r2SCAN+SOC gives the (100) surface of SrMg2PtGe (I4mm) (4.4 Å film) (remark: doubtful: it includes the strain energy of another functional's geometry) a surface energy of 1.0 J/m².
DFT (PBEsol) gives the (11-20) surface of trigonal ZnAuLaAs2 (P3m1) (8.6 Å film) a surface energy of 0.7 J/m².
DFT (r2SCAN) predicts that the (100) surface of Mn2AlSi (I4/mmm) (7.5 Å film) has a surface energy of 1.5 J/m².
mBEEF gives the (100) surface of orthorhombic CoPTe (Pca2_1) (5.8 Å film) (remark: doubtful: it includes the strain energy of another functional's geometry) a surface energy of 0.7 J/m².
SG4 predicts that the (11-20) surface of rhombohedral AcKSeTe (R3m) (7.0 Å film) (remark: doubtful: it includes the strain energy of another functional's geometry) has a surface energy of 0.6 J/m².
HSEsol gives the (100) surface of NaNpCO5 (Pmn21) (4.9 Å film) (remark: doubtful: it includes the strain energy of another functional's geometry) a surface energy of 0.7 J/m².
DFT (PBEsol) gives the (110) surface of tetragonal NbZr3HfN5 (I4mm) (6.8 Å film) (remark: doubtful: the cells may differ in a second way, such as a distortion that only some of them made, so their differences needn't come from the stated change) a surface energy of 1.6 J/m².
PET-OMat-S (machine-learned potential) predicts that the (10-11) surface of Au7Ag6 (R-3m) (13.9 Å film) has a surface energy of 0.6 J/m².
DFT (r2SCAN) predicts that the (110) surface of Au3Ag2 (P4/m) (9.0 Å film) has a surface energy of 1.1 J/m².
GAM gives the (010) surface of orthorhombic In3Rh2Ir (Cmmm) (19.7 Å film) (remark: doubtful: it includes the strain energy of another functional's geometry) a surface energy of 1.3 J/m².
MS0 gives the (10-10) surface of trigonal Y2MgS3 (P-3m1) (9.8 Å film) (remark: doubtful: it includes the strain energy of another functional's geometry) a surface energy of 1.2 J/m².
DFT (r2SCAN) gives the (001) surface of monoclinic Bi2In2Au3 (C2/m) (5.7 Å film) a surface energy of 0.3 J/m².
hybrid DFT (HSE06) gives the (100) surface of monoclinic PtRu6 (C2/m) (4.4 Å film) (remark: doubtful: it includes the strain energy of another functional's geometry) a surface energy of 2.8 J/m².
DFT (PBEsol) predicts that the (010) surface of orthorhombic Al5Fe6Mn (Cmmm) (6.0 Å film) has a surface energy of 2.3 J/m².
DFT (PBEsol) predicts that the (110) surface of cubic AlNaCs2F6 (6.1 Å film) has a surface energy of 0.4 J/m².
DFT (r2SCAN) predicts that the (100) surface of Zr2Ni2Ag (P4/mbm) (10.5 Å film) has a surface energy of 2.0 J/m².
DFT (PBEsol) gives the (11-20) surface of rhombohedral ordered CdS0.75Te0.25 (R3m) (4.2 Å film) a surface energy of 0.3 J/m².
PET-MAD-S 1.6 (machine-learned potential) predicts that the (010) surface of orthorhombic YAsS (Pnma) (5.7 Å film) has a surface energy of 1.4 J/m².
AM05 gives the (110) surface of tetragonal Hf3Se (I-4) (15.3 Å film) (remark: doubtful: it includes the strain energy of another functional's geometry) a surface energy of 1.7 J/m².
r2SCAN+D3(BJ) predicts that the (100) surface of CaAg2SiSe4 (I222) (3.5 Å film) has a surface energy of 0.3 J/m².
PET-OMat-S (machine-learned potential) gives the (110) surface of tetragonal Zr3Hf2C2N3 (I4/mmm) (4.6 Å film) a surface energy of 1.4 J/m².
r2SCAN+SOC predicts that the (0001) surface of rhombohedral AgPt (R-3m) (9.4 Å film) (remark: doubtful: it includes the strain energy of another functional's geometry) has a surface energy of 1.1 J/m².
hybrid DFT (HSE06) predicts that the (11-20) surface of rhombohedral ordered Cd0.2Zn0.8Se0.2Te0.8 (R3m) (6.4 Å film) has a surface energy of 0.3 J/m².
SevenNet-l3i5 (machine-learned potential) gives the (010) surface of monoclinic ordered Ga0.2Al0.8P0.4Sb0.6 (Cm) (4.2 Å film) a surface energy of 0.5 J/m².